{"compound": "KSbS2", "space_group": "C2/c, #15", "method": "SCAN", "electron effective mass [m0]": 0.48}
{"compound": "InGa2AlO6", "space_group": "Cm", "system": "+2% biaxial strain in the (010) plane, other dimensions held", "method": "DFT-PBE", "electron effective mass [m0]": 0.24}